Calculated properties

formula  space group  system  theory  remark  energy relative to the P4mm structure [meV/atom]
L10 FeNi  P4/mmm  optimized from a Cmmm geometry  PW91  doubtful: it includes the strain energy of another functional's geometry  -25.08
tausonite (strontium titanate)  -  starting symmetry: Pmmm  LDA  -  -0.01
cubic lead titanate  Pm-3m  starting symmetry: Pmmm  PBEsol  -  17.95
BaTiO3  Amm2  -  PBE  -  -2.09